First-principles data

r2SCAN on HSE06 geometries gives B on Ga's site next to Mn on Ga's site in wurtzite GaN [P63mc] (charge +2, spin 1, about Cs symmetry, nucleus: Ga with 4 N at 1.93 to 2.02 Å, 3.2 Å from the atom with the most spin, mean of 2 alike) an e²qQ/h for ⁶⁹Ga of 23.5 MHz and a Voronoi spin population of the atom of 0.007 electrons.